Calculated properties

NaLi2BiCl6 in R3, on the lattice of NaLi2BiBr6 by HSE06 => calculated band gap 5.00 eV